Calculations on a GaAs(110) slab with 0.7 HF per nm² adsorbed on its originally bare surface (1.35 nm² slab cell) with r2SCAN+rVV10 (remark: from a provisional projection) yield a mean ICOHP per F-Ga bond, added F with 1 Ga neighbors of -6.49 eV and an ICOBI-derived mean bond order of F–Ga bonds formed by added F having 1 Ga in the first coordination shell of 0.65. Calculations on a reconstruction of the clean β-phase Ga2O3 (010) face, after HF adsorption (7.3 molecules nm⁻²) (1.37 nm² slab cell) with r2SCAN+rVV10 (remark: a rebuilt layer, which a real surface needn't reach; from a provisional projection) yield a mean ICOHP per F-Ga bond, added F with 1 Ga neighbors of -6.53 eV and an ICOBI-derived mean bond order of F–Ga bonds formed by added F having 1 Ga in the first coordination shell of 0.58. With r2SCAN+rVV10, we obtain for OH/H2O-terminated GaN(0001) (3:1, one ligand on every top Ga) after OH-to-F exchange at 1.0 sites/nm² (1.05 nm² slab cell) (remark: from a provisional projection; the polar slab has an unscreened field; the starting surface has a lower form) a mean ICOHP per F-Ga bond, added F with 1 Ga neighbors of -6.49 eV and an ICOBI-derived mean bond order of F–Ga bonds formed by added F having 1 Ga in the first coordination shell of 0.58.